DFT results

According to hybrid DFT (HSE06), GeBiSbTe4 [No. 3] has a calculated max. energy gap near EF of 0.206 eV and a calculated energy gap between occupied and unoccupied states of 0.206 eV. When GeBiSbTe4 (trigonal, R-3m) is measured, the band gap is 0.2 eV.
According to hybrid DFT (HSE06), F at the O position (site 1 of 4) in ordered Cd0.25Zn0.75O [No. 4] (1 in 16) (remark: doubtful: it includes the strain energy of another functional's geometry) has a substitution energy E_sub of -0.18 eV.
According to DFT (r2SCAN), Al substituting for Ge in K2Cu2GeS4 [P2/c] (1 in 4) has a lattice constant a of 7.099 Å, a b of 5.332 Å, a unit cell dimension c of 11.05 Å, an average bond length at the dopant site (4 nearest neighbors) of 2.265 Å and a volume change per atom of -0.261 %.
At the hybrid DFT (HSE06) level, intermetallic Hf5Zn3 [No. 123] shows a near-Fermi-level density of states (DOS, window half-width ≈ 0.2 eV) of 0.487 states/eV per atom.
At the PET-OMat-S (machine-learned potential) level, intermetallic MnAl5Cd [No. 40] shows a formation enthalpy of -0.05 eV per atom.
At the DFT (PBEsol) level, the intermetallic Ru5Pt4 (0 0 1) surface [No. 139] (7.6 Å film) shows a surface energy σ of 2.95 J/m^2.
According to r²SCAN+D3(BJ)-ATM, Cl at the S position (site 3 of 5) in Sn3Zr2S5Se5 [No. 156] (1 in 15) has a substitution energy E_sub of -0.22 eV.
At the TM level, the intermetallic ScIrAl2 (0 0 1) surface [No. 63] (10.5 Å film) shows a work function Φ of 4.02 eV.
According to DFT (LDA), the (0001) surface of C40 TiSi2 [P6222] (6.5 Å film) has a near-Fermi-level density of states (DOS, window half-width ≈ 0.2 eV) of 0.817 states/eV per atom.
At the hybrid DFT (HSE06) level, the (1 1 0) surface of potassium lithium indium arsenide K2LiInAs2 [No. 64] (9.9 Å film) shows an ionisation energy of 3.84 eV.
At the DFT (LDA) level, SnGeTe2S2 [No. 5] shows a mixing energy relative to SnGeS4 and SnGeTe4 in the I-4 structure of 18.22 meV per atom.
At the hybrid DFT (HSE06) level, Cu at the Te position (4-fold site) in gallium telluride Ga2Te5 [No. 87] (1 in 20) shows a lattice constant a of 8.072 Å, a unit cell dimension c of 6.909 Å, an average bond length at the dopant site (4 nearest neighbors) of 2.722 Å and a volume change per atom of -1.408 %.
According to DFT (PBEsol), YSc2Ag3S6 [P31m] has a static dielectric constant ε0 of 19.9.
At the DFT (LDA) level, Ru substituting for Ga in zinc-blende GaN [F-43m] (1 in 16) (remark: doubtful: it includes the strain energy of another functional's geometry) shows a substitution energy E_sub of 4.76 eV.
According to PET-OMAD-S (machine-learned potential), Cu2SiSeTe2 [No. 36] has a formation enthalpy of -0.09 eV per atom.
At the DD-RSH-CAM level, the strontium bismuth tin oxide SrBi2SnO6 [No. 146] shows a calculated max. energy gap near EF of 4.646 eV and a calculated energy gap between occupied and unoccupied states of 4.646 eV.